First-principles data

## Cs2Ca2PAs (#99)
PBEsol results
incompressibility: 23 GPa

## MgZnCd4S2Se4 (#8)
PET-OMAD-S (machine-learned potential) results
incompressibility: 54 GPa